DFT results

Pb3C2Ge [P3m1, #156] by MACE-MPA-0 (machine-learned potential) => energy of formation 1.09 eV per atom
InAgSr2O4 [P4/mmm, #123] by SevenNet-0 (machine-learned potential) => energy of formation -1.81 eV per atom
Ti3ZrSi3Ge [Pm, #6] by PBE => energy of formation -0.75 eV per atom
HfTi2TaO8 [Cmmm] by PBEsol => energy of formation -3.16 eV per atom